Computed values

AlCrO3 [R3c], temperature: 600, mass of: Al, mass: 52.0 / Boltzmann equation in r2SCAN+U, with Al's mass set to 52 / average phonon linewidth-to-frequency ratio at 600 K from the r2SCAN+U Boltzmann transport equation with the mass of one element modified 1.86 % / relative coherence contribution to the lattice thermal conductivity at 600 K (BTE, r2SCAN+U, mass of one element modified) 4.45 % / four-phonon scattering fraction for heat-carrying phonons at 600 K (BTE, r2SCAN+U, one element's mass changed) 5.8 % / phonon mean free path at 50% cumulative lattice thermal conductivity at 600 K (BTE, r2SCAN+U, one element's mass changed) 29.0 nm